DFT results

## I41/amd Sn(110) on Fd-3m PrMg2(111), fit 4
r2SCAN+rVV10 results
work of separation: 2.25 J/m²
shortest distance across: 2.90 Å
contact potential: 1.22 eV